{"formula": "tetragonal WRuO5", "sg": "P4/mmm", "xc": "vdW-DF-C09", "magnetization M [μ_B/atom]": 0.17}
{"formula": "Cs2LiMnC6N6", "sg": "Fm-3m", "case": "-2% uniaxial strain along [110]", "xc": "DFT (PBE)", "magnetization M [μ_B/atom]": 0.12}
{"formula": "orthorhombic MnNiGe", "sg": "Pnma", "case": "+3.6% uniaxial strain along [010], other dimensions held", "xc": "optB88-vdW", "magnetization M [μ_B/atom]": 1.00}
{"formula": "InMn2AlSn2", "sg": "P4mm", "case": "spins alternating (110) planes", "xc": "DFT-LDA", "magnetization M [μ_B/atom]": 0.00}
{"formula": "trigonal Mo2VWTe8", "sg": "P3m1", "xc": "rev-vdW-DF2", "magnetization M [μ_B/atom]": 0.07}
{"formula": "CoF2", "sg": "P42/mnm", "xc": "DFT-LDA", "magnetization M [μ_B/atom]": 0.00}
{"formula": "trigonal AlNi2Ag", "sg": "P3m1", "xc": "DFT (PBE)", "magnetization M [μ_B/atom]": 0.10}
{"formula": "hexagonal NiCoPd2", "sg": "P-6m2", "case": "using the Fe2CoNi cell parameters", "xc": "SCAN", "magnetization M [μ_B/atom]": 0.81}
{"formula": "rock-salt CrN", "xc": "DFT (PBE)", "remark": "not the ground state", "magnetization M [μ_B/atom]": 1.01}
{"formula": "monoclinic ordered Hf0.5Ti0.5VO4", "sg": "Pm", "case": "(010) in-plane biaxial strain of +2.4%", "xc": "DFT (PBEsol)", "magnetization M [μ_B/atom]": 0.17}
{"formula": "cubic SrVO3", "sg": "Pm-3m", "xc": "revTPSS", "remark": "doubtful", "magnetization M [μ_B/atom]": 0.07}
{"formula": "orthorhombic ordered MnS0.5Se0.5", "sg": "C222", "case": "strained +1.12% in shear between [001] and [100]", "xc": "DFT (PBE)", "magnetization M [μ_B/atom]": 0.00}